Simulation summary

r2SCAN+rVV10 predicts that a polar o-phase (Pca21) HfO2 (111) film with 2 layers of metal ions and vacuum on both sides (polar axis c, with 4 × (O replaced by 2 F) on each face per 45 Å² cell) (remark: not checked against measurements; it may have no barrier to the lower form; only metastable) has a mean bond length of F bound to 1 cation (at the polarization's negative face) of 1.88 Å, a mean Bader charge of F bound to 1 cation (at the polarization's negative face) of -0.64 e, an average M–F_2c bond length on the negative polar face of 2.08 Å, a Bader charge averaged over F atoms bound to 2 cations on the face with negative polarization charge of -0.72 e, an average M–F_3c bond length on the negative polar face of 2.19 Å and a Bader charge averaged over F atoms bound to 3 cations on the face with negative polarization charge of -0.76 e.
r2SCAN+rVV10 gives a NH-decorated S vacancy near the interface of amorphous Al2O3 on a MoS2 monolayer (1.5 Å into the monolayer MoS2 from interface 1) (remark: one site in one model; not checked against measurements) a binding energy with respect to a gas-phase NH radical, positive when bound, with charge q = 0 before and after of 6.41 eV and a binding energy (positive if bound) relative to a free NH radical (Fermi level at mid-gap of monolayer MoS2) of 6.41 eV.
r2SCAN+rVV10 gives an isolated Ge adatom on Ta(100) an energy change on exchange with a surface atom of 2.190 eV.
r2SCAN ΔSCF on HSE06 geometries predicts that an Al atom (bonded to 1 H at 1.64 Å and 3 O at 1.74 to 1.78 Å; bonded to the added H; 0.2 Å into the amorphous Al2O3 from the interface) at an O vacancy with added H (charge -1; 0.3 Å into the amorphous HfO2 from the interface) in a stack of amorphous HfO2 on amorphous Al2O3 (remark: atoms' shifts narrowly missed their lab check; one small model of the interface; includes a wider rearrangement of the stack; the frozen core made Al's shifts 12% off in test molecules) has a ΔBE(Al 2p) vs. the interior mean of defect-free amorphous Al2O3 of -0.42 eV.
harmonic transition-state theory on optB88-vdW//rev-vdW-DF2 predicts that the reaction Ir(MeCp)(chd)* → Ir(chd)* + (MeCp)* on Ir(211) precovered with 7.7 O per nm² (1.82 nm² cell, chd: 1,3-cyclohexadiene) (remark: the same calculation in rev-vdW-DF2 missed its lab check on clean surfaces' barriers; may be too fast, as any rise to the separated fragments isn't counted) has a common logarithm of the reaction probability per surface collision from the gas phase at 300 °C, layer blocking not included of 0.0.
HSE06 on r2SCAN geometries gives an In atom (bonded to 6 O at 2.08 to 2.41 Å) (the lower in coupling of 2 such) in amorphous In-Ga-Zn-O (In:Ga:Zn = 2:3:1) (defect-free, quenched sample 5) (remark: such values missed their lab check, which had only other elements; a learned potential made the glass) a ¹¹⁵In quadrupolar coupling constant C_Q of -268 MHz.
DFT-HSE06 predicts that C on O's site next to Ga on Zr's site in monoclinic ZrO2 (P21/c) (charge +2, spin 1/2, on the O site with 3 Zr at a mean 2.09 Å, about C1 symmetry, nucleus: Zr with 7 O at 2.05 to 2.30 Å, 3.47 Å from the atom with the most spin) (remark: the isotropic part is numerically unsure by about 3 MHz; the isotropic part lacks core polarization) has an isotropic hyperfine parameter a for zirconium-91 of -13.1 MHz.
DFT-r2SCAN gives an O atom (bonded to 1 In, 1 Ga and 1 Zn; 2.79 Å from the defect) at an O vacancy with one H 2.1 Å away (charge -1; as H on metal; the missing O was bonded to 2 Ga and 1 Zn; the metals nearest to the vacant site are Ga at 1.4 Å, Ga at 1.4 Å, Zn at 2.1 Å, In at 3.1 Å and Zn at 3.1 Å) in amorphous In-Ga-Zn-O (In:Ga:Zn = 1:1:2) (remark: such values missed their lab check; a learned potential made the glass; metals trap two of the electrons, and in HSE06 such forms are almost never as stable as charge +1) a NQCC C_Q for ¹⁷O of 5.25 MHz and a η_Q of 0.18.
HISS gives gallium-site calcium (Ca_Ga) in beta-gallium(III) oxide (on the Ga site with 6 O neighbours at a mean 2.00 Å, net spin 2 μB at charge +1 and 1 μB at charge 0, in a metastable form at charge 0) (remark: such values missed their lab check) a Franck–Condon relaxation energy in charge state +1 after a vertical transition from charge state 0 of 1.32 eV, a S (q = +1, from the q = 0 geometry) of 37, an effective harmonic phonon energy of the q = +1 potential energy curve in the +1/0 configuration coordinate diagram of 31 meV, a Franck–Condon relaxation energy in charge state 0 after a vertical transition from charge state +1 of 1.50 eV, a S (q = 0, from the q = +1 geometry) of 36 and an effective harmonic phonon energy of the q = 0 potential energy curve in the +1/0 configuration coordinate diagram of 37 meV.
r2SCAN on r2SCAN+rVV10 geometries predicts that a C atom (in a molecule with no bond to the surface; bonded to 3 H and C) of intact adsorbed HexSH on hydroxylated (0001) surface of α-Al2O3 with a bridging OH density of 15.3 nm⁻² (coverage 0.73 per nm²) has a ground-state Bader charge of C of 0.03 e, a Bader charge on C in the core-hole state, including the charge of the hole of -1.09 e and an increase in the adsorbate's Bader electron population with the core hole (an overestimate of the charge transfer) of 0.06.
LAK ΔSCF on r2SCAN geometries predicts that an O atom (neighbours Ga at 1.84 Å (which has 4 O), In at 2.12 Å (6 O), In at 2.15 Å (5 O); 3.04 Å from the defect) at interstitial H (charge -1; as H on metal; nearest metals In at 1.7 Å, In at 2.7 Å, In at 2.9 Å, In at 3.3 Å and In at 3.4 Å) in amorphous In-Ga mixed oxide with a molar In-to-Ga ratio of 2:1 (remark: not checked against measurements; a learned potential made the glass; usually not the lowest form at this charge; includes a lasting rearrangement of the glass; without the cell's charged background, about 0.2 eV higher per unit of positive charge) has an O 1s core-level binding energy shift relative to the O average in the defect-free film of 0.00 eV.
DD-RSH-CAM gives bismuth-site rhodium (Rh_Bi) in rhombohedral bismuth telluride a shortest Rh–Te bond length, q = 0 of 2.68 Å and an off-center displacement of Rh (charge state 0) of 0.35 Å.
HISS gives N on O's site with added H near the interface of amorphous Al2O3 on ZnO(11-20) (2.3 Å into the ZnO from interface 1) (remark: one site in one model; not checked against measurements) an E_bind of H (isolated-atom reference, positive = stable against loss of the atom), same charge +2 with and without the atom of 3.54 eV, an E_bind of H (isolated-atom reference, positive = stable against loss of the atom), same charge 0 with and without the atom of 4.21 eV, a binding energy relative to an isolated H atom with the Fermi level at midgap of ZnO (positive = bound) of 3.95 eV and an E_b vs. free H atom (E_F = E_c of ZnO, > 0 if bound) of 2.92 eV.
DFT-HSE06 gives a missing Si atom close to the Si2N2O/Si(001) heterointerface (2.3 Å into the Si from interface 1, at a site bonded to 4 Si) (remark: one site in one model; a nearby site is lower; a lower state of another sort isn't counted; includes a wider rearrangement of the stack; this method missed its lab check) a +1/0 CTL with respect to the VBM of Si of 0.64 eV, a separation of the Si conduction-band bottom from the +1/0 charge-state transition level, E_CBM − ε of 0.49 eV, a thermodynamic transition level ε(+1/0) relative to the valence band maximum of amorphous Si2N2O of 2.13 eV and a (+1/0) charge transition level below the CBM of amorphous Si2N2O of 2.87 eV.
r2SCAN+rVV10//rev-vdW-DF2 gives the reaction CH3CH2OH* → CH3CH2O* + H* on Ru(0001) precovered with 1.3 hfac per nm² (1.59 nm² cell, hfac: hexafluoroacetylacetonate) (remark: the same calculation in rev-vdW-DF2 missed its lab check on clean surfaces' barriers; the barrier may be too high, as the path starts above the reactants' lowest state; the clean surface's cell may differ in width) a transition-state energy relative to that on the clean surface, both referenced to the gas phase of -0.01 eV.
G0W0@ωB97X-D3(BJ)//ωB97X-D3(BJ) predicts that gaseous GeMe3(NHtBu) (name: (tert-butylamino)trimethylgermane) has a binding energy of the occupied level numbered 13 from the HOMO, degenerate sets counted once of 18.3 eV.